Computed values

| compound | symmetry | theory | bulk elastic modulus [GPa] |
|---|---|---|---|
| As3Pd2Sr3 | Cmcm | r²SCAN | 58 |